* ReS4W, free-standing 2D crystal: PBEsol workfunction 4.4 eV
* RuTl3 [P42/mnm]: PET-OMat-S (machine-learned potential) Voigt–Reuss–Hill shear modulus 32.57 GPa, Hill-averaged Young's modulus 84.03 GPa, elastic constant C11 102.3 GPa, elastic constant C12 53.62 GPa, elastic constant C13 50.57 GPa, elastic constant C33 88.03 GPa
* CdZn2O3 [P3m1]: PBEsol ΔHf -1.3 eV/atom
* WS2, sheet, -2% biaxial strain in its plane: PET-MAD-S 1.6 (machine-learned potential) strain energy per atom 14.85 meV per atom, mean in-plane stress (σxx + σyy)/2 (negative in compression) -4.104 N/m